Task: estimate the r²SCAN+SOC + Boltzmann transport with a constant relaxation time result for LuAu3Al7 in R-3c (r2SCAN structure) (remark: the same calculation in r2SCAN missed its lab check on Hall coefficients for a constant mean free path; so anisotropic that a polycrystal's value can lie far from the mean).
Answer: ordinary weak-field Hall coefficient at 295 K (negative if electron-like) (field along a) 6.71 ×10⁻¹⁰ m³/C, ordinary weak-field Hall coefficient at 295 K (negative if electron-like) (field along c) 0.617 ×10⁻¹⁰ m³/C and ordinary weak-field Hall coefficient at 295 K (negative if electron-like) (averaged over directions) 4.68 ×10⁻¹⁰ m³/C